## NbPtNi (Imm2)
MACE-MPA-0 (machine-learned potential) results
lowest optical phonon at the zone centre (negative if imaginary): 118.6 cm⁻¹

## Ni2NF (P-4m2)
PET-OMAD-S (machine-learned potential) results
shear modulus (Hill average): 45.66 GPa
Young's modulus (Hill average): 123.5 GPa
elastic constant C11: 209.8 GPa
elastic constant C12: 47.39 GPa
elastic constant C13: 124.2 GPa
elastic constant C33: 348.0 GPa